Computed values

When a (100) slab of tetragonal RuDyAsO (P4/nmm) (4.0 Å film) is calculated with r²SCAN, the net magnetic moment is 1.25 μB per atom.